Q: What does r2SCAN meta-GGA give for CaY3Co8P8 (P4/mmm)?
A: The number of electrons in occupied 4d states per Y atom is 2.3, the number of electrons in occupied 3d states per Co atom is 8.0, the occupied Co 3d band centre relative to EF is -2.29 eV, the number of electrons in occupied 3p states per P atom is 3.7 and the occupied P 3p band centre relative to EF is -5.13 eV.

Task: estimate the r²SCAN+U result for Sr2MnHfO6 (C2/m).
Answer: number of electrons in occupied 3d states per Mn atom 4.8, occupied Mn 3d band center relative to the valence band maximum -3.86 eV, number of electrons in occupied 5d states per Hf atom 1.8, occupied Hf 5d band center relative to the valence band maximum -3.14 eV, number of electrons in occupied 2p states per O atom 5.1 and occupied O 2p band center relative to the valence band maximum -2.13 eV